Crystal  Space group  Case  Theory  Remark  Result
V<sub>3</sub>FeO<sub>6</sub>  No. 146  -  HSE06  doubtful  calculated electronic band gap 1.6 eV
Cu<sub>2</sub>GeS<sub>2</sub>Te  No. 8  -  r2SCAN  -  volume per atom 21 Å3/atom
ordered MgTe<sub>0.5</sub>S<sub>0.5</sub>  No. 115  -  PET-MAD-S 1.6 (machine-learned potential)  -  mixing energy relative to MgTe and MgS in the F-43m structure 49.24 meV atom⁻¹
Bi2WO6  Aea2  at 8 GPa  r2SCAN  doubtful: two programs disagree under PBEsol  shortest W–X distance (X in the first shell) 1.798 Å
ordered In<sub>0.2</sub>Al<sub>0.8</sub>P  No. 160  +0.5% isotropic strain within the (0001) plane  GFN1-xTB (tight binding)  -  total energy per atom referenced to zero strain 0.488 meV atom⁻¹; mean in-plane normal stress in the tension-positive convention 0.690 GPa
Cs<sub>4</sub>Cu<sub>3</sub>Ag  No. 25  +2% isotropic strain within the (001) plane  r2SCAN  -  mean in-plane normal stress in the tension-positive convention 0.389 GPa
RhAsTe  No. 198  -  r2SCAN  -  ΔE<sub>f</sub> -0.6 eV atom⁻¹
Zn<sub>5</sub>CdS<sub>4</sub>Te<sub>2</sub>  No. 8  -  MACE-MPA-0 (machine-learned potential)  -  polycrystalline shear modulus in the Voigt-Reuss-Hill approximation 22.93 GPa; Young's modulus E in the Hill approximation 60.16 GPa; Γ-point frequency of the computational cell's topmost phonon branch 280.3 cm-1; mixing energy relative to Zn<sub>3</sub>S<sub>2</sub>Te and Cd<sub>3</sub>S<sub>2</sub>Te in the Imm2 structure 10.94 meV atom⁻¹; VRH Poisson's ratio 0.312; polycrystalline P-wave velocity 4.194 km s⁻¹
CdZn3Se3Te  R3m  -  r2SCAN  -  density ρ 5.451 g/cm³; avg. NN distance r<sub>NN</sub> 2.488 Å; lattice parameter a 4.164 Å; cell parameter along the c axis 40.96 Å; average distance from the Cd site to its 4 nearest neighbors 2.666 Å
β-tellurium trioxide  -  -  HSEsol  -  calculated smallest direct gap 2.877 eV
Y<sub>3</sub>AsTe<sub>2</sub>  No. 164  -0.75% isotropic strain within the (0001) plane  r²SCAN+SOC  -  DOS within ~0.2 eV of E<sub>F</sub> 0.446 states/eV per atom; total energy per atom referenced to zero strain 0.970 meV atom⁻¹; mean in-plane normal stress in the tension-positive convention -0.765 GPa
ordered YTiGe<sub>0.5</sub>Si<sub>0.5</sub>  No. 99  -  LDA  -  volume per atom 20 Å3/atom
HfCoZn  No. 63  -  rMS-RPBEl  -  DOS within ~0.2 eV of E<sub>F</sub> 0.529 states/eV per atom
Zr4N4At3Br  Fmm2  -  rVV10  -  conduction-band effective mass 0.44 m_e
In<sub>4</sub>BAs<sub>4</sub>Sb  No. 160  -  PET-OMat-S (machine-learned potential)  -  polycrystalline shear modulus in the Voigt-Reuss-Hill approximation 15.13 GPa; Young's modulus E in the Hill approximation 41.13 GPa; stiffness matrix element C11 60.31 GPa; stiffness matrix element C12 44.45 GPa; stiffness matrix element C13 32.85 GPa; stiffness matrix element C33 103.4 GPa
magnesium hafnate (MgHfO<sub>3</sub>)  No. 12  -  r2SCAN  -  ε(0) 17
RbClF2  C2/m  on the lattice of CsClF2  r²SCAN0  -  calculated electronic band gap 6.6 eV
AlGa2NAs2  Imm2  -  r2SCAN  -  minimum optical phonon frequency ω<sub>min</sub> at the Γ point (imaginary modes negative) 73.39 cm-1
LaNi<sub>3</sub>Cu<sub>2</sub>  No. 191  -2.4% isotropic strain within the (0001) plane  HSE06  -  volume per atom 14 Å3/atom
Hf<sub>3</sub>GeSn<sub>2</sub>  No. 156  -  HSE03  -  DOS within ~0.2 eV of E<sub>F</sub> 0.525 states/eV per atom
Ca2HgZn3O6  P3m1  -  r2SCAN  without LO-TO splitting  highest-frequency Γ mode without LO–TO splitting 611 cm-1
ordered Hf<sub>0.5</sub>Ti<sub>0.5</sub>O<sub>2</sub>  No. 109  +1.2% uniaxial strain parallel to [001]  HSE06  -  calculated smallest direct gap 4.172 eV; total energy per atom referenced to zero strain 2.081 meV atom⁻¹; applied uniaxial stress (σ > 0 for tension) 4.832 GPa
MgAs2O6  C2/m  on the lattice of MgV2O6  HSE12s+SOC  -  calculated smallest direct gap 4.736 eV
PbGe<sub>2</sub>  No. 8  -  SCAN  -  DOS within ~0.4 eV of E<sub>F</sub> 0.124 states/eV per atom